Simulation summary

With GGA-PBEsol, we obtain for the (100) facet of LaSbTe (P4/nmm) (6.6 Å film) (remark: doubtful: it includes the strain energy of another functional's geometry) a surface formation energy of 1.04 J/m2.